- amorphous HfO₂ with a surface OH density of 6.7 nm⁻², surface Hf atom (bonded to 6 O, and to F of the adsorbate; 3.1 Å below the adsorbate-free surface's top heavy atom) beside intact adsorbed MoF6, adsorbed at a surface density of 0.84 × 10¹⁴ per cm²: r²SCAN on r²SCAN+rVV10 geometries (remark: one small patch, and a learned potential made the glass; partly dissociated, with a bond stretched by over 18%; a bond of the surface opens) Bader charge on Hf in the ground state 2.69 e, Bader charge of Hf with the core hole (hole charge included) 2.86 e